Calculations on a chromium dopant on a vanadium site (Cr_V) in tetragonal scheelite BiVO4 with r²SCAN with HSE06 band edges yield a number of unpaired electrons per defect of charge 0 of 1.

Calculations on the calcium self-interstitial (Ca_i) in calcium zinc nitride (Ca2ZnN2) [No. 139] with r²SCAN with HSE06 band edges (remark: further charges may be stable) yield a number of unpaired electrons per defect of charge 0 of 2.

Calculations on antisite tungsten on the yttrium sublattice (W_Y) in yttrium tungsten oxide (Y2WO6) [No. 19] (site 4a at 0.02 0.1 0.47) with r²SCAN with HSE06 band edges yield a number of unpaired electrons per defect of charge -1 of 2.

Calculations on a missing oxygen atom (v_O) in samarium cobalt scandium oxide (Sm2CoScO6) [No. 14] (site 4e at 0.33 0.03 0.24) with r²SCAN with HSE06 band edges (remark: further charges may be stable) yield a number of unpaired electrons per defect of charge +2 of 2.

Calculations on a missing niobium atom (v_Nb) in double perovskite Sr2DyNbO6 with r²SCAN with HSE06 band edges yield a number of unpaired electrons per defect of charge +3 of 2, a number of unpaired electrons per defect of charge +2 of 1, a number of unpaired electrons per defect of charge +1 of 2 and a number of unpaired electrons per defect of charge 0 of 1.

Calculations on Ca on Te's site in Ba2CaTeO6 [Fm-3m] with r²SCAN with HSE06 band edges yield a number of unpaired electrons per defect of charge 0 of 2.

With r²SCAN with HSE06 band edges, we obtain for a vanadium dopant on a lanthanum site in barium lanthanum oxide (BaLa2O4) [No. 227] (remark: further charges may be stable) a number of unpaired electrons per defect of charge -2 of 2.

With r²SCAN with HSE06 band edges, we obtain for a missing oxygen atom (v_O) in double perovskite Sr2InNbO6 [No. 14] (site 4e at 0.26 0.73 0.46) a number of unpaired electrons per defect of charge -2 of 2.

With r²SCAN with HSE06 band edges, we obtain for antisite oxygen on the nitrogen sublattice (O_N) in La5O2NS4 [No. 12] (remark: further charges may be stable) a number of unpaired electrons per defect of charge +1 of 0.00 and a number of unpaired electrons per defect of charge 0 of 1.

Calculations on a missing strontium atom (v_Sr) in strontium titanium nitride (Sr5Ti2N6) [No. 15] (site 8f at 0.04 0.24 0.0) with r²SCAN with HSE06 band edges yield a number of unpaired electrons per defect of charge +1 of 1, a number of unpaired electrons per defect of charge 0 of 0.00 and a number of unpaired electrons per defect of charge -2 of 0.00.

With r²SCAN with HSE06 band edges, we obtain for interstitial Cu in sulvanite Cu3VS4 [P-43m] a number of unpaired electrons per defect of charge -1 of 2.

Calculations on Nb vacancy in Sr2GaNbO6 [I4/m] with r²SCAN with HSE06 band edges yield a number of unpaired electrons per defect of charge 0 of 1.

Calculations on the nitrogen self-interstitial (N_i) in gallium aluminum nitride (GaAl3N4) [No. 31] with r²SCAN with HSE06 band edges (remark: further charges may be stable) yield a number of unpaired electrons per defect of charge +3 of 0.00.

Calculations on a missing tin atom (v_Sn) in barium tin oxide (Ba4Sn3O10) [No. 139] (site 2a at 0 0 0) with r²SCAN with HSE06 band edges yield a number of unpaired electrons per defect of charge +2 of 2.

With r²SCAN with HSE06 band edges, we obtain for Cl on O's site in Ca2SnO4 [Pbam] (site 4g at 0.23 0.05 0) a number of unpaired electrons per defect of charge -1 of 0.00.

Calculations on the nitrogen self-interstitial (N_i) in BaSiN2 [No. 64] with r²SCAN with HSE06 band edges yield a number of unpaired electrons per defect of charge +1 of 2 and a number of unpaired electrons per defect of charge -3 of 0.00.